Q: What does DFT (r2SCAN) give for YSeS [No. 59] (m/n superlattice, m = 2, n = 2)?
A: The average distance from S to the nearest atom is 2.381 angstrom.

Task: estimate the hybrid DFT (HSE06) result for PbSeS [No. 18] (m/n superlattice, m = 2, n = 2).
Answer: average distance from S to the nearest atom 2.061 angstrom